a-InGaO (In:Ga = 2:1), H on metal at an O vacancy holding two H (charge 0) by LAK on r2SCAN geometries (remark: such values missed their lab check, which had only other elements; a learned potential made the glass; some sites aren't minima in HSE06; some sites include a lasting rearrangement of the glass) => ²H C_Q magnitude (mean of 16 sites) 0.061 MHz, unsigned quadrupolar coupling C_Q of the ²H nucleus, lowest value among 16 sites 0.031 MHz, highest absolute value of C_Q(²H) across 16 sites 0.093 MHz, variability (1 SD) in the magnitude of the ²H QCC (C_Q) across 16 sites 0.020 MHz, magnitude of the ²H quadrupole coupling constant C_Q (e²qQ/h), mean of 5 sites bonded to 2 In 0.044 MHz, size of the quadrupole coupling C_Q of ²H, mean over the 8 sites where it's bonded to 1 In and 1 Ga 0.073 MHz